Calculated properties

Crystal	Symmetry	Case	Theory	Remark	Result
non-crystalline SiCN hydrogenated to 21 at.% H (cell formula Si46N32C26H28)	-	reaction Si-N + H2 → Si-H + H-N of one molecule with one Si-N bond, at one 1.74 Å bond picked as typical, with the attacked Si bonded to 2 N and 2 C, and the leaving N to 3 Si at angles of 90° and 129° to the bond	rev-vdW-DF2 on r2SCAN+rVV10 geometries	the same calculation in r2SCAN+rVV10 missed its lab check on reaction energies; the glass is a bond-switching model; other bonds change too; this glass's gap and easiest reactions may be those of defects; the attacked bond doesn't fully break	energy change on reaction, starting from the free gas and the gas-free glass (negative when favoured) 1.63 eV
AlAs	-	Ni substitutional on Al (Ni_Al), neutral, 3 unpaired electrons	r2SCAN + T-matrix and Boltzmann transport	this method missed its lab check; leaves out scattering by the defect's spin or reorientation	defect concentration at which κ_latt(300 K) is 10% below its defect-free value 1e+19 cm^-3; defect concentration at which κ_latt(300 K) is 50% below its defect-free value 1.5e+20 cm^-3
CNH2* → NH2* + C* on Pt(111)	-	-	optB88-vdW//rev-vdW-DF2	not checked against measurements	surface reaction energy ΔE, each adsorbate in its own cell 0.85 eV
non-crystalline Ti72N18O10	-	melt-quenched, atoms at rest	LDA + Kubo-Greenwood on PBEsol geometries	the same calculation in r2SCAN missed its lab check on glasses; a learned potential made the glass	residual resistivity ρ0 189 micro-ohm cm
bare (110)-oriented Mo	-	band of the bend of CH bonded to two C and Ru (mixed with the bend of CH bonded to two C and two Mo; the 6th highest in wavenumber of 6 such; 4 modes per cell) at the reacting site after the step RuCp2 → Ru(C5H5)* + C5H5*, 1.1 nm² cell	rev-vdW-DF2	not checked against measurements; the product may have lower forms	surface-normal component of the infrared intensity per cell 50 km/mol
normal spinel MgAl2O4	-	Ti substitutional on Mg (Ti_Mg)	r2SCAN with HSE06 band edges	a further charge may be stable; this method missed its lab check	highest stable charge q 2 e; minimum stable charge state 0.00 e
clean TiN(100) surface	-	C atom (in C4H10AlO; bonded to 3 H and C; one of 2 alike) of the adsorbed product of the step AlMe2(OiPr) → AlMe(OiPr)* + Me*, coverage 0.86 per nm²	r2SCAN ΔSCF on r2SCAN+rVV10 geometries	not checked against measurements; the program warned about the relaxation's electronic state; the product may have lower forms	initial-state part of the C 1s shift (relative to C bonded to 3 H and C in gaseous AlMe2(OiPr), after adding the adsorbate-free surface's work function) 0.26 eV
the aqueous equilibrium [Ca(C2O4)(H2O)6] + H2O ⇌ [Ca(C2O4)(OH)(H2O)6]⁻ + H⁺	-	ligand, in any protonation state: oxalate	PBE0-D3(BJ)/SMD//B3LYP-D4 with no outer waters and a literature proton hydration energy	the same calculation in ωB97M-V/SMD missed its lab check; the method's mean absolute error on like measurements is 4.1 log units	pKa (25 °C) 20.4
glassy InGaZnO4	-	one Ar atom, at one cell's bottleneck, centred 0.75 Å from the nearest atom of the undisturbed glass, closest contact Ar to In 2.70 Å	r2SCAN on r2SCAN+rVV10 geometries	not checked against measurements; a learned potential made the glass; bonds of the glass change; the gas only turns or shifts at the saddle; a lower path may be missing	energy barrier for permeation from the gas phase to the highest saddle point on the most favourable path through the glass 4.71 eV; energy barrier for diffusion along the easiest path through the glass (highest point minus lowest-energy site) 2.77 eV
O2 adsorbed on amorphous Si3N4 with 4.3 F and 4.3 NH per nm²	-	coverage 0.86 per nm², reacted: split into O (on N) and O (on Si), 1 O-O bond opened	RPBE-D3//r2SCAN+rVV10	not checked against measurements; one small patch, and a learned potential made the glass; the surface is metastable, as it has a lower form; other products may be lower	reactive chemisorption energy, gas-phase reference (negative = exothermic) -0.06 eV
As dangling bond (backed by two Ga and one As) with O in place of the As near the interface of Al2O3 on As-terminated GaAs(001)	-	1.2 Å into the GaAs from interface 2, the lower As-terminated (001) face of GaAs against Al2O3	r²SCAN	one site in one model; the same calculation in HSE06 missed its lab check	E(-1/-2) − EV, with EV of GaAs 0.53 eV
Ir(cyclo[CCHCHCHCH]) adsorbed on Si-terminated IrSi(011) (axes b < a < c) precovered with 15.3 Si per nm²	-	1.57 nm² cell	optB88-vdW//rev-vdW-DF2	the same calculation in rev-vdW-DF2 missed its lab check on clean surfaces; an adsorbed state may be short-lived; the layer is metastable	formation energy w.r.t. Ir(s) + CH4(g) + H2(g) 4.46 eV; change in adsorption energy relative to the clean surface (positive = weaker binding) -1.21 eV
interstitial H near the interface of Hf0.5Zr0.5O2/SiO2 on Si(001)	-	3.1 Å into the amorphous Hf0.5Zr0.5O2 from interface 2, the first interface of SiO2 with Hf0.5Zr0.5O2, bonded to 1 O at charge +1, bonded to 2 Hf + 1 Zr at charge -1	TASK	one site in one model; one charge is only metastable; the H stays a proton, with its electrons on the stack's own atoms; the same calculation in HSE06 missed its lab check	Fermi energy relative to the Si VBM at which charge states 0 and -1 are equally stable -0.58 eV
a single Cr adatom on monolayer 1T-PtS2	-	-	transition-state theory on r2SCAN+rVV10	this method missed its lab check on barriers	hopping rate per path in the easiest direction at 25 °C 9.7e+07 s⁻¹; hopping rate per path in the easiest direction at 100 °C 7.8e+08 s⁻¹; hopping rate per path in the easiest direction at 250 °C 8.4e+09 s⁻¹; hopping rate per path in the easiest direction at 400 °C 3.1e+10 s⁻¹
Cu(P(CH3)3)(acac) adsorbed on Al/Cu-terminated η2-CuAl(001) (axes b < c < a)	-	acac: acetylacetonate	rev-vdW-DF2	-	minimum bond length from adsorbed-species copper to surface aluminum 2.44 Å; shortest adsorbate-surface Cu-Cu bond length 2.49 Å; minimum bond length from adsorbed-species oxygen to surface aluminum 1.83 Å; longest carbon-carbon bond length in the adsorbate 1.49 Å; C–O bond length in the adsorbate 1.32 Å; Cu–O bond length in the adsorbate 2.21 Å
HNMe2 adsorbed on AlN(0001), with three F for every four top Al atoms	-	coverage 1.00 per nm², intact	ωB97M-V//r2SCAN+rVV10	not checked against measurements; the slab has an unscreened polarization field; a bond of the surface opens	energy of adsorption, negative when adsorption is favorable -2.51 eV
cubic Y2O3	Ia-3	Sb substitutional on Y (Sb_Y), charge -3, spin 1/2, on the Y site with 6 O at a mean 2.28 Å, about C2 symmetry, nucleus: Sb with 2 O at 2.15 to 2.16 Å, part of the defect and with the most spin	HSE	this charge is never the stable one; the isotropic part lacks core polarization	isotropic ¹²¹Sb hyperfine coupling constant -436 MHz; ¹²¹Sb dipolar hyperfine coupling T (A∥ = a_iso + 2T) 408 MHz
amorphous In-Ga oxide (In:Ga = 3:1)	-	O atom (neighbours Ga at 1.90 Å (which has 4 O), Ga at 1.96 Å (6 O), In at 2.08 Å (5 O)), defect-free, quenched sample 7, 1 eV broadening, energy scale calibrated to ZnO's measured peak	r2SCAN with half a core hole	not checked against measurements; a learned potential made the glass	O K-edge absorption cross section at the 1st of 2 peaks 0.75 Mb; oxygen K-edge photoabsorption cross section at peak 2 of 2 1.69 Mb
clean GaN(10-10)	-	reaction H2O(g) → OH* + H* (dissociative adsorption; OH goes to the Ga atom and H to the N atom) at two top atoms that face each other across a trough (bare Ga and bare N), 1.32 nm² cell	r2SCAN+rVV10	not checked against measurements	reaction energy from separated reactants to product -2.14 eV
P diffusion along the (11-23)[1-100] symmetric tilt grain boundary in hcp Ru	-	-	r²SCAN	this method missed its lab check	energy penalty for substitutional occupancy by P relative to its most stable state there 0.00 eV; E(P_Ru + V_Ru pair) − E(most stable P state there) 1.01 eV; energy of the P interstitial/interstitialcy relative to the lowest-energy P configuration there 0.10 eV
an extra C atom in amorphous MoN	-	in one cell, at the most stable site, with nearby atoms Mo 2.07, Mo 2.10, Mo 2.13, Mo 2.17, Mo 2.22, Mo 2.29 Å away	r²SCAN	a learned potential made the glass	vibration frequency of the softest of the three carbon modes in a static host 529 cm⁻¹; frozen-host C vibrational frequency ν2 (second of three in ascending order) 568 cm⁻¹; frequency of the highest of three localized C vibrations with the host held fixed 721 cm⁻¹
a free-standing (-111) film of 6 cation layers cut from monoclinic (P21/c) HfO2	-	with 2 H2O taken up on each face, doped with 2 Al for Hf and 1 O vacancy per 44 Å² cell, dopants in the outermost cation layer	PBEsol on r2SCAN+rVV10 geometries	the same calculation in r2SCAN+rVV10 missed its lab check; includes a lasting rearrangement of the host	Al segregation energy ΔE_seg (mid-film reference, negative when energetically preferred) -1.009 eV per Al
amorphous In-Zn oxide (In:Zn = 2:1)	-	O atom (bonded to 2 In and 1 Zn at 1.88 to 2.07 Å), defect-free, quenched sample 4	HSE06 on r2SCAN geometries	such values missed their lab check; a learned potential made the glass	C_Q(¹⁷O) 5.45 MHz
Mg_2 adsorbed on pristine CoSi2(111) with an outermost Si-Co-Si trilayer	-	lowest form found, unreacted with the surface	r2SCAN+rVV10	this method missed its lab check	average adatom–adatom binding energy per atom of the cluster, isolated-adatom reference (positive = attractive) -0.17 eV; reaction energy for cluster(N) → cluster(N−1) + isolated adatom, all adsorbed -0.35 eV; excess energy per atom relative to the bulk metal -1.22 eV; per-atom atomization energy of the supported cluster, to free atoms and the bare surface 3.04 eV
an extra La atom in amorphous Ru50Ti50	-	relaxed from the largest voids, mean over sites	r²SCAN	this method missed its lab check; a learned potential made the glass; single hops understate the barrier to diffusion	Em of the easiest single hop 1.22 eV
non-crystalline Ga2O3	-	O atom (bonded to 3 Ga; 3.43 Å from the defect) at an O vacancy holding two H (charge +2; as one H on metal and a hydroxyl; the missing O was bonded to 3 Ga; nearest metals Ga at 1.9 Å, Ga at 2.3 Å, Ga at 2.5 Å, Ga at 2.7 Å and Ga at 2.9 Å)	r²SCAN	such values missed their lab check; a learned potential made the glass	C_Q(¹⁷O) 5.29 MHz; quadrupole asymmetry parameter η 0.32
F-covered monoclinic HfO2(-111), 18.3 F atoms/nm²	-	ligand transfer F* + B(OCH3)3 → OCH3* + BF(OCH3)2, which hands OCH3 to a top Hf atom (originally bonded to 5 F and 3 O), 1.31 nm² cell	r2SCAN+rVV10	this method missed its lab check on barriers; a higher saddle may lie on the way; other bonds change too; the barrier may be largely the molecule's release from another site; the starting site has a lower form; the surface is metastable, as it has a lower form	energy barrier of the back reaction from the adsorbed products 0.52 eV
a Si dangling bond (backed by two Si and one O) near the interface of HfO2/SiO2 on Si(001)	-	0.6 Å into the Si from interface 1, the upper (001) face of Si against SiO2, total charge 0, reaction: Si• + H2 → Si-H + H	r2SCAN+rVV10	one path at one site in one model; the same calculation in HSE06 missed its lab check	reaction energy from isolated reactants to isolated products 1.09 eV
MoC	P-6m2	In at an interstitial site (In_i)	PBEsol on r2SCAN geometries	not checked against measurements; it pushes an atom of C off its site	solution energy of In relative to bulk In 11.84 eV
amorphous Ga-Zn oxide (Ga:Zn = 1:1)	-	O atom (bonded to 3 Ga; 3.77 Å from the defect) at interstitial H (charge -1; as a hydroxyl; nearest metals Zn at 2.2 Å, Ga at 2.5 Å, Zn at 2.5 Å, Zn at 2.7 Å and Ga at 3.0 Å)	r²SCAN	not checked against measurements; a learned potential made the glass; metals trap two of the electrons; without the cell's charged background, about 0.2 eV higher per unit of positive charge; with the core hole its sign may differ	initial-state contribution to the O 1s binding energy shift from the average over O atoms in the defect-free film 0.49 eV; initial-state contribution to the O 1s binding energy shift, referenced to the same atom with no defect present -0.06 eV
reactant complex of the gas-phase ligand exchange Cu(acac)2 + SiH(CH3)3 → CuH(acac) + Si(CH3)3(OC(CH3)(CHC(CH3)(O)))	-	doublet; acac: acetylacetonate	PW6B95-D3(BJ)//ωB97X-D3(BJ)	not checked against measurements	298 K enthalpy referenced to the isolated reactants -24.2 kJ mol⁻¹
monoclinic ZrO2	P21/c	interstitial C, net spin 1 μB at charge -3 and 0 μB at charge -4, in a metastable form at charge -4	r²SCAN	one charge is never the lowest (negative U); the same atoms are lower as another defect; the host also self-traps holes; from an extrapolated curve; such barriers missed their lab check, and real ones can be far lower	ΔEb for hole capture, q = -4 (classical, from potential energy curves along the configuration coordinate) 1.53 eV